First-principles data

RhPdCoS4 in Imma was studied in r2SCAN, where its 450 nm reflectance equals 47 %, its 550 nm reflectance equals 45 %, its 633 nm reflectance equals 44 % and its 650 nm reflectance equals 45 %.

AlTaSc in P4/nmm was studied in r2SCAN, where its 450 nm reflectance equals 45 %, its 550 nm reflectance equals 56 %, its 633 nm reflectance equals 58 % and its 650 nm reflectance equals 59 %.

Within r2SCAN, Ca2Ag4Zn5 in Fmmm is found to have a 450 nm reflectance of 64 %, a 550 nm reflectance of 68 %, a 633 nm reflectance of 69 % and a 650 nm reflectance of 69 %.

Within r2SCAN, AlAuCu2 in I4/mmm is found to have a 450 nm reflectance of 56 %, a 550 nm reflectance of 58 %, a 633 nm reflectance of 72 % and a 650 nm reflectance of 73 %.